DFT results

Q: What does DFT (PBEsol) give for SrMgAlTaO6 in F-43m (remark: doubtful: it includes the strain energy of another functional's geometry)?
A: The energy of mixing from Sr2AlTaO6 and Mg2AlTaO6 in the Fm-3m structure is 8.795 meV/atom.